DFT results

A (010) slab of In3Al2PAs4 in Cm, #8 (t_film = 6.3 Å) was studied in HSE03, where its calculated E_gap equals 0.99 eV. A 2D form of HfZrSeS3 was studied in DFT-HSE06, where its valence band maximum below the vacuum level equals 6.70 eV. Within DFT-PBEsol, MgHfN2 in I-42d, #122 (remark: doubtful: it includes the strain energy of another functional's geometry) is found to have a ΔHf of -1.32 eV atom⁻¹. Within DFT-r2SCAN, W3ReO12 in P4/mmm, #123 is found to have an a of 7.596 Å and a c of 3.797 Å. Within MACE-MPA-0+D3(BJ) (machine-learned potential), Ga at the Si position (Ga_Si) (site 1 of 2) in α-trisilicon tetranitride (1 out of 12) is found to have a substitution energy of 3.04 eV. Within PBE0@PBE, HfZrSi2O8 in I-4m2 is found to have a calculated width of the largest electronic gap close to EF of 7.588 eV and a calculated HOMO-LUMO energy gap ΔEHL of 7.588 eV. hexagonal close-packed elemental ruthenium was studied in PW91, where its electronic density of states near the Fermi level (within about 0.2 eV) equals 0.771 states/eV per atom and its average band velocity magnitude at EF equals 7.050 10⁵ m/s. Within rVV10, ordered WSe0.5Te1.5 in P3m1, #156 is found to have an a of 3.542 Å and a c of 14.03 Å. Within DFT-r2SCAN, Ba2S3 in I41md is found to have an a of 6.012 Å, a c of 16.11 Å, a density of 4.231 g/cm^3, a ⟨dNN⟩ of 2.702 Å and an average distance between Ba and its 5 nearest neighbours of 3.178 Å. As measured, Ba2S3 (I41md) has a = 6.112, c = 15.95 Å (single crystal, X-ray diffraction) and a density of 4.13 g/cm³ (single crystal, X-ray density, X-ray diffraction). Within PBE+D3(BJ), a 2D form of α-hafnium nitride bromide (2-layer-thick film) is found to have a cleaving energy of 0.26 J/m2. Within DFT (LDA), Cl at the O position (Cl_O) in monoclinic caustic soda in P21/m, #11 (1 out of 8) (remark: doubtful) is found to have a net spin magnetic moment per cell of 0.098 μ_B and a maximum local spin moment of 0.002 μ_B. Within DFT-PBE, a neutral Zn vacancy defect (Vac_Zn) (site 1 of 3) in MgZn5O6 in R3, #146 (supercell size: 24 atoms) is found to have an average displacement of first-nearest-neighbor atoms away from the defect site of 0.267 Å and a maximum change in position of a host atom of 0.279 Å.